Simulation summary

[optB88-vdW] Ta2NbIr in P42/mmc, Pt substituting for Ir, 1 in 8 (remark: doubtful: it includes the strain energy of another functional's geometry): substitutional energy = 0.1 eV
[rMS-RPBEl] Nb5Si3 in P63/mcm, No. 193, arsenic replacing silicon (As_Si), 1/12 substitution: N(E) within ~0.4 eV of EF = 0.609 states/eV per atom
[HSE06] NbVMo6 in P4/mmm, Ta substituting for Nb, 1 in 4: N(E) within ~0.4 eV of EF = 0.411 states/eV per atom
[WC] HgCd2Te3 in Cmc21, No. 36 (remark: doubtful: it includes the strain energy of another functional's geometry): excess enthalpy over a mechanical mixture of P63mc HgTe and P63mc CdTe = 3.002 meV per atom